{"formula": "interstitial H in amorphous Ga-Zn oxide (Ga:Zn = 2:1)", "case": "Fermi level at the conduction band minimum, against ½H2", "xc": "HSE06 (relaxed in HSE06)", "remark": "a learned potential made the glass; not checked against measurements", "σ(E_f) at the most stable site across samples, q = +1 [eV]": 0.15, "standard deviation across samples of the formation energy at the most stable site in charge state -1 (hydride only for charge -1) [eV]": 0.33}
{"formula": "H interstitial defect in a low-density amorphous InGaZnO₄ network (5.53 g cm⁻³)", "case": "Fermi energy at E_C, chemical potential set by ½H₂", "xc": "HSE", "remark": "a learned potential made the glass; not checked against measurements", "σ(E_f) at the most stable site across samples, q = +1 [eV]": 0.13, "standard deviation across samples of the formation energy at the most stable site in charge state -1 (hydride only for charge -1) [eV]": 0.25}